DFT results

According to PET-OMat-S (machine-learned potential), PtInPb in P4/nmm has a Hill shear modulus of 18.85 GPa, an E_Hill of 51.94 GPa, a C11 of 96.18 GPa, a C12 of 63.05 GPa, a C13 of 54.80 GPa and a C33 of 101.1 GPa.
At the SevenNet-0+D3(BJ) (machine-learned potential) level, orthorhombic HfZr2SiO8 in No. 71 shows a Hill shear modulus of 81.87 GPa, an E_Hill of 216.8 GPa, an isotropic Poisson ratio (VRH) of 0.324, an aggregate compressional wave velocity VP of 7.143 km/s, a transverse wave speed cT in a polycrystalline solid of 3.646 km/s and a Debye characteristic temperature from elastic data of 537.0 K.
According to PBEsol, orthorhombic Ag9Au in No. 47 has a Hill shear modulus of 39.46 GPa, an E_Hill of 107.0 GPa, an isotropic Poisson ratio (VRH) of 0.356, an aggregate compressional wave velocity VP of 3.898 km/s, a transverse wave speed cT in a polycrystalline solid of 1.843 km/s and a Debye characteristic temperature from elastic data of 241.6 K.
According to PBEsol, rhombohedral MnCoF6 in No. 148 (remark: not the ground state) has a Hill shear modulus of 34.82 GPa, an E_Hill of 75.04 GPa, a C11 of 66.45 GPa, a C12 of -15.97 GPa, a C13 of 26.67 GPa and a C33 of 98.44 GPa.
According to PET-OMat-S (machine-learned potential), trigonal Co3Pd2 in No. 164 has a Hill shear modulus of 61.99 GPa, an E_Hill of 166.9 GPa, a C11 of 292.3 GPa, a C12 of 150.1 GPa, a C13 of 113.3 GPa and a C33 of 295.7 GPa.
At the PET-MAD-S 1.6 (machine-learned potential) level, monoclinic In8Sb2AsP3 in No. 6 shows a Hill shear modulus of 15.71 GPa, an E_Hill of 43.00 GPa, an isotropic Poisson ratio (VRH) of 0.368, an aggregate compressional wave velocity VP of 3.415 km/s, a transverse wave speed cT in a polycrystalline solid of 1.560 km/s and a Debye characteristic temperature from elastic data of 180.4 K.
At the SevenNet-0 (machine-learned potential) level, rhombohedral YGaCl6 in No. 148 shows a Hill shear modulus of 15.81 GPa, an E_Hill of 37.08 GPa, a C11 of 34.69 GPa, a C12 of 0.56 GPa, a C13 of 15.13 GPa and a C33 of 51.61 GPa.
At the SevenNet-l3i5 (machine-learned potential) level, Cd5Hg2Se7 in R3m shows a Hill shear modulus of 13.30 GPa, an E_Hill of 36.28 GPa, a C11 of 66.07 GPa, a C12 of 35.58 GPa, a C13 of 31.46 GPa and a C33 of 69.43 GPa.